Computed values

Q: What does DFT (PBEsol) give for Al5InAs6 (P-31m)?
A: The mean density of states in a window of roughly ±0.4 eV centred on EF is 0.320 states/eV per atom, the Hill shear modulus is 30.78 GPa, the isotropic Young's modulus in the Voigt–Reuss–Hill (VRH) scheme is 82.44 GPa, the highest zone-center phonon frequency of the computed cell is 341.0 cm⁻¹, the ΔH_mix relative to AlAs (P63/mmc) and InAs (P63/mmc) is 30.07 meV/atom and the ν (Hill average) is 0.339.

Task: estimate the hybrid DFT (HSE06) result for TaCo2Ru (P4/mmm).
Answer: mean density of states in a window of roughly ±0.4 eV centred on EF 0.538 states/eV per atom, highest zone-center phonon frequency of the computed cell 292.9 cm⁻¹ and ΔH_mix relative to TaCo3 (Pm-3m) and TaRu3 (Pm-3m) 17.32 meV/atom